Calculated properties

Crystal & Symmetry & Case & Method & Nearest-neighbor distance averaged over all atoms [Å] & Film thickness measured between the outermost atomic centers [Å] & Separation of the closest pair of atoms [Å] \\
\hline
(100)-oriented tetragonal Heusler Rh$_{2}$CoSb surface & - & film thickness 5.9 Å & r2SCAN & 2.624 & 4.410 & 2.563 \\
(001)-oriented NbW$_{6}$Mo$_{5}$ surface & Immm & film thickness 20.1 Å & r2SCAN & 2.705 & 17.86 & 2.651 \\
SrZrPI & R3m & (11-20) surface, 8.1 Å film & r2SCAN & 2.738 & 7.138 & 2.486 \\
(10-10)-oriented NbCu$_{2}$ surface & P6/mmm & film thickness 11.0 Å & r2SCAN & 2.501 & 9.851 & 2.459 \\
HfCrRuAl & F-43m & (110) surface, 6.6 Å film & PBEsol & 2.612 & 4.440 & 2.545 \\
(110)-oriented ordered Mg$_{0.5}$Hg$_{0.5}$S surface & Pmc2$_{1}$ & film thickness 10.6 Å & HSE06 & 2.419 & 8.696 & 2.342 \\
(10-10)-oriented RhNi$_{3}$ surface & P6$_{3}$/mmc & film thickness 8.8 Å & r2SCAN & 2.457 & 7.203 & 2.409 \\
(100)-oriented V$_{5}$Au surface & Cmmm & film thickness 6.5 Å & r2SCAN & 2.498 & 4.564 & 2.447 \\